First-principles data

| crystal | space group | system | method | result |
|---|---|---|---|---|
| cobalt nickel germanide (Co2NiGe6) | P-3m1 | under 12 GPa | DFT (LDA) | lattice parameter a 3.851 Å; c 9.363 Å; density ρ 8.457 g cm⁻³; mean nearest-neighbour distance 2.331 Å; minimum first-shell distance around Ni 2.361 Å; maximum distance from Ni to its first-shell neighbors 2.390 Å |
| GaB3N2P2 | Cm | +1% biaxial strain in the (001) plane | PBE+D3(BJ) | lattice parameter a 12.16 Å; unit-cell edge length b 2.915 Å; c 10.06 Å; density ρ 3.584 g cm⁻³; mean nearest-neighbour distance 1.679 Å; minimum first-shell distance around B 1.408 Å |